1. amorphous SiO2 slab bearing 4.1 OH per square nanometer of surface, band of the Si-O stretch of OH bonded to Si (mixed with the motion of the slab's own bonds; bend of OH bonded to Si; the higher in wavenumber of 2 such; 3 modes per cell) at the reacting site after the step O-H* + O-MoCl4* → (O)2MoCl3* + HCl (earlier: MoCl5 binds at O-H and loses Cl as HCl), 1.5 nm² supercell: r²SCAN+rVV10 (remark: such values missed their lab check in r2SCAN+rVV10; one small patch, and a learned potential made the glass; the product may have lower forms) intensity-weighted mean harmonic frequency 979 cm-1, harmonic wavenumber after deuteration (H → D) 924 cm-1
2. bare Si(001) slab with the (2×1) reconstruction, band of the bend of SiH bonded to C and two Si (the lower in wavenumber of 2 such; one mode per cell) at the reacting site after the step SiH4(g) → SiH3* + H* (at the two atoms of one dimer (bare Si and bare C)), 2.4 nm² supercell: PBEsol (remark: the product may have lower forms) wave number (harmonic) 569 cm-1